## tetragonal Ta2CrB2 (space group P4/mbm)
r2SCAN results
electrical resistivity due to phonon scattering at 300 K in the direction of highest conductivity, calculated with r²SCAN: 30.06 uOhm cm
r2SCAN electrical resistivity anisotropy ratio (max/min): 1.27
Ziman resistivity ρ_e-ph at T = 77 K (r²SCAN): 3.21 uOhm cm
phonon-limited temperature coefficient of resistivity α (r2SCAN, 300 K): 0.433 % per K
Drude mean free time of electrons at 300 K from the r2SCAN functional: 23.5 fs
Drude plasma frequency calculated with r2SCAN: 2.44 eV